[r2SCAN+rVV10] tetragonal SnIn2ZnSb4 [#121], (110) slab, top layer ZnSnSb2, then Sb, from the bulk band edges: electron affinity = 4.62 eV
[r2SCAN with HSE06 band edges] rhombohedral ErKO2 [#166], O interstitial (remark: 4f levels left out): transition level above valence band (-1/-2) = 3.44 eV, transition level below conduction band (-1/-2) = 2.20 eV